Formula & Symmetry & Theory & Density of states within about 0.2 eV of the Fermi level [states/eV per atom] \\
\hline
YCu3P2 & P-3m1 & hybrid DFT (HSE06) & 0.037 \\